Computed values

formula  symmetry  case  functional  remark  result
gas-phase dissociative electron attachment e⁻ + Se(OH)(OiPr) → Se(OiPr) + OH⁻  -  -  CCSD(T)//ωB97X-D3(BJ)  not checked against measurements  minimum energy thermochemically required for the reaction at 0 K 1.10 eV
silicon-I  -  (Ga_Si–V_Si) defect complex, net spin 0 μB at charge +1 and 1 μB at charge 0  DD-r2SCAN  the carrier changes its orbital on the way; such barriers missed their lab check, and real ones can be far lower  electron capture barrier from Marcus theory (initial charge state +1) 1.38 eV; classical barrier to hole trapping by the defect in charge state 0, from configuration-coordinate curves 0.03 eV; Marcus barrier for valence-band hole capture by the 0 charge state 0.03 eV
free pair of neutral iron and indium atoms  -  lowest electronic state found, relative to the separate atoms  scalar-relativistic LDA  not checked against measurements  energy relative to the separated atoms at R = 1.3 Å 38.74 eV; energy relative to the separated atoms at R = 1.4 Å 24.53 eV; energy relative to the separated atoms at R = 1.5 Å 15.31 eV; energy relative to the separated atoms at R = 1.6 Å 9.032 eV; energy relative to the separated atoms at R = 1.8 Å 2.167 eV; energy relative to the separated atoms at R = 2 Å -0.713 eV
ML SnSe (structure type: SnS)  -  at +2% biaxial strain, uniform polarization reversal at fixed lattice, s is the path length over all atoms  r2SCAN+rVV10  not checked against measurements  ΔE(s = 0 → 0.14 Å) 16.7 meV per 4-atom cell; ΔE(s = 0 → 0.31 Å) 67.5 meV per 4-atom cell; ΔE(s = 0 → 0.51 Å) 96.0 meV per 4-atom cell; ΔE(s = 0 → 0.63 Å) 91.0 meV per 4-atom cell; ΔE(s = 0 → 0.8 Å) 80.8 meV per 4-atom cell
the third transition state in the aqueous cleavage of the Si-Si bond of SiH2(OH)-SiF3 (a cluster model of silicon) by HF  -  3 further explicit waters, etchant at 1 mol/L, associative path; at this point: Si-O forms and H transfer  B3LYP-D4/C-PCM  -  distance between the central Si and the leaving Si 4.259 Å; imaginary frequency magnitude 1102 1/cm
amorphous SiO2 with 4.1 OH per nm²  -  band of the antisymmetric C-H stretch of CH2 bonded to C and N (2 modes per cell) at the reacting site before the step O-H* + O-Hf(NEtMe)3* → (O)2Hf(NEtMe)2* + HNEtMe (earlier: Hf(NEtMe)4 binds at O-H and loses NEtMe as HNEtMe), 1.5 nm² cell  GGA-PBEsol  not checked against measurements; one small patch, and a learned potential made the glass; rough, from few k-points  IR band intensity per simulation cell (sum over both field directions parallel to the surface) 31 km/mol
formation of adsorbed cyclopentadiene and H* from cyclo[CH₂CH₂CHCHCH]* on Rh(211)  -  -  harmonic transition-state theory on RPBE//rev-vdW-DF2  -  base-10 logarithm of the forward reaction rate constant in s⁻¹ at 200 °C 9.5; base-10 logarithm of the forward reaction rate constant in s⁻¹ at 300 °C 10.0; base-10 logarithm of the forward reaction rate constant in s⁻¹ at 400 °C 10.3; base-10 logarithm of the per-site reverse rate constant in s⁻¹ at 300 °C and unit coverages 6.9
Zn/Si co-substituted wurtzite Al₀.₇₅Sc₀.₂₅N with cation-site fractions of 8.33% Zn and 8.33% Si  -  stress-free, one quasi-random Al28Sc12Si4Zn4N48 cell  LDA  not checked against measurements  cell parameter a 3.197 Å; lattice constant c 4.952 Å
(0001) face of ruthenium with 25% of its hcp hollows filled by oxygen in a 2×2 superstructure  -  C atom (bonded to 2 H, C and S) of intact adsorbed EtSH, coverage 0.99 per nm²  RPBE ΔSCF on r2SCAN+rVV10 geometries  not checked against measurements  core-level C 1s binding-energy shift (relative to C bonded to 2 H, C and S in gaseous EtSH, after adding the adsorbate-free surface's work function) -1.54 eV
free pair of neutral boron and barium atoms  -  lowest electronic state found, the interaction energy over the bare nuclei's repulsion  scalar-relativistic r2SCAN  not checked against measurements  Coulomb screening factor for atoms 1.6 Å apart 0.00158; Coulomb screening factor for atoms 1.8 Å apart 0.000337; Coulomb screening factor for atoms 2 Å apart -0.000416; Coulomb screening factor for atoms 2.2 Å apart -0.000985
free pair of neutral phosphorus and zinc atoms  -  lowest electronic state found, head-on collision, by centre-of-mass energy  scalar-relativistic PBE0  not checked against measurements  r_min(E = 1 eV) 1.829 Å; r_min(E = 3 eV) 1.665 Å; r_min(E = 10 eV) 1.432 Å; r_min(E = 30 eV) 1.177 Å; r_min(E = 100 eV) 0.899 Å; r_min(E = 300 eV) 0.690 Å
NiAl (nickel monoaluminide)  #221  substrate-free layer, 0.72 nm thick, parallel to the (100) plane, 5 atomic layers, both faces Al-terminated, with 6.1 Cl atoms/nm² adsorbed in an ordered layer on the top face, 300 K, current along [010]  r²SCAN  not checked against measurements  width-normalised Sharvin conductance G_Sh/W 7.05 G₀/nm; Sharvin conductance per unit cross section G_Sh/A 0.763 ×10¹⁵ S/m²; ballistic conductance per unit area relative to bulk 0.773; conductivity relative to bulk at the same constant relaxation time 0.858
HF-treated Al₂O₃(0001) (alpha phase, bare before treatment, 2.9 molecules adsorbed per nm²)  -  1.37 nm² cell  r2SCAN+rVV10  from a provisional projection  average O-Al back-bond ICOHP before surface modification (bonds that stay intact, surface O that receives 1 added H) -5.83 eV; bond-averaged ICOHP for intact back bonds from surface O with 1 added H to neighboring Al, after modification -4.11 eV
HfZrO₄ (HZO)  #7  (Ga_Hf–Hᵢ) defect complex, polar orthorhombic phase, Hf and Zr in alternate (001) planes, charge 0, C1 symmetry  RPBE at r2SCAN's lattice  -  H-O bond distance at the defect site 0.987 Å; H···A distance (A = nearest acceptor faced by the defect H, here O) 1.813 Å
gas-phase reaction WO(OiPr)4 → WO(OiPr)3 + OiPr  -  -  ωB97M-V//PBE0-D3(BJ)  not checked against measurements  ΔH_diss(298 K) of the bond 363.8 kJ mol⁻¹; reaction Gibbs energy, Δ_rG, at T = 298 K and p = 1 bar 300 kJ mol⁻¹; reaction Gibbs energy, Δ_rG, at T = 500 K and p = 1 bar 255 kJ mol⁻¹; reaction Gibbs energy, Δ_rG, at T = 700 K and p = 1 bar 210 kJ mol⁻¹
HfSiO₄ (hafnium orthosilicate)  #141  (N_O–Hᵢ) defect complex, charge -1, spin 1/2, about C1 symmetry, nucleus: Si with 4 O at 1.61 to 1.63 Å, 3.68 Å from the atom with the most spin  r2SCAN on HSE06 geometries  this charge is never the stable one  site spin magnetisation (Voronoi-cell integration) 0.008 electrons
Ge (germanium)  #227  ordered substitutional alloy with Si occupying 1/2 of the Ge sites, neutral GeSi cell of symmetry F-43m, in tension along [111], other stresses relaxed  r²SCAN  -  Ge-Si bond length (most elongated bond of this type) under a tensile strain of 0% 2.402 Å; Ge-Si bond length (most elongated bond of this type) under a tensile strain of 1% 2.417 Å; Ge-Si bond length (most elongated bond of this type) under a tensile strain of 2.5% 2.441 Å; Ge-Si bond length (most elongated bond of this type) under a tensile strain of 5% 2.487 Å; Ge-Si bond length (most elongated bond of this type) under a tensile strain of 7.5% 2.537 Å; Ge-Si bond length (most elongated bond of this type) under a tensile strain of 10% 2.593 Å
single-electron reduction of the [Co(C₃H₂O₄)(H₂O)₄]⁺ cation to its neutral form in water  -  ligand, in any protonation state: malonate  ωB97M-V/SMD//B3LYP-D4 with no outer waters and a literature proton hydration energy  this method missed its lab check; the method's mean absolute error on like measurements is 0.49 V  E°_red (vs. SHE) 1.86 V
monoclinic gallium(III) oxide  -  (N_O–Ti_Ga) defect complex, in its lowest form at each charge  DD-r2SCAN  the pair may not be bound; not checked against measurements  lowest principal value of the force dipole tensor at defect charge q = +2, Fermi level at the top of the valence band (positive when it dilates the crystal) -3.3 eV; intermediate principal double-force moment of the defect (elastic dipole, positive = expansive), charge +2, Fermi level at the top of the valence band 7.2 eV; largest eigenvalue of the defect force-dipole tensor at charge +2, with the Fermi level at the valence band edge (positive when the defect expands the lattice) 12.0 eV
non-crystalline In–Ga–Zn oxide with [In]:[Ga]:[Zn] = 3:1:2  -  O atom (bonded to 2 In, 1 Ga and 1 Zn; 2.92 Å from the defect) at interstitial H (charge -1; as a hydroxyl; nearest metals In at 2.7 Å, In at 2.8 Å, In at 2.8 Å, Ga at 2.9 Å and Zn at 3.3 Å)  r²SCAN  not checked against measurements; a learned potential made the glass; it may ionize in a larger cell; metals trap two of the electrons, and in HSE06 such forms are almost never as stable as charge +1; without the cell's charged background, about 0.2 eV higher per unit of positive charge; with the core hole its sign may differ  initial-state ΔBE(O 1s) vs. the O mean in the defect-free film 0.30 eV; initial-state contribution to the O 1s binding energy shift, referenced to the same atom with no defect present -0.07 eV
the reaction AlCpCl* → AlCl* + (Cp)* on Al/Co-terminated CoAl(110)  -  -  r2SCAN+rVV10//rev-vdW-DF2  the same calculation in rev-vdW-DF2 missed its lab check; the slab's lower magnetic state isn't used  E_TS − E_IS, with the adsorbed reactant as initial state 0.59 eV
gaseous GaHCl⁻  -  singlet, anion of: chlorohydridogallium  ωB97X-D3(BJ)  -  d(Ga–H) 1.709 Å; d(Ga–Cl) 2.393 Å; θ_Cl-Ga-H 94 degrees
a-InGaZnO₄ at a low density of 4.75 g/cm³  -  Zn atom (bonded to 4 O; 3.93 Å from the defect) at an O vacancy holding two H (charge 0; as two H on metals; the missing O was bonded to 2 In and 1 Ga; nearest metals Ga at 1.9 Å, In at 2.3 Å, In at 2.3 Å, In at 3.5 Å and Zn at 4.0 Å)  HSE06 on r2SCAN geometries  such values missed their lab check; a learned potential made the glass  electric quadrupole interaction constant C_Q(⁶⁷Zn) 28.2 MHz
Al (aluminum)  #225  substrate-free layer, 1.83 nm thick, parallel to the (110) plane, 13 atomic layers, 300 K, current along [001]  r²SCAN  not checked against measurements  width-normalised Sharvin conductance G_Sh/W 28.5 G₀/nm; Sharvin conductance per unit cross section G_Sh/A 1.20 ×10¹⁵ S/m²; ballistic conductance per unit area relative to bulk 0.816; conductivity relative to bulk at the same constant relaxation time 0.728